r2SCAN+rVV10 run on Ge(100)-(2×1):I with one I on each dimer atom, etch step (*Ge)2(*GeI)GeI + Cl2(g) → (*Ge)2GeICl + *GeICl (Cl2 breaking the Ge-Ge dimer bond), in-plane supercell area: 1.28 nm2 finished: ΔZPE_ads (before reaction) = 0.01 eV, zero-point correction to ΔEr, infinitely separated reactants to product = 0.02 eV